Calculated properties

According to r2SCAN meta-GGA, CeLiPO in P4/nmm has a volume of 16.1 Å^3/atom.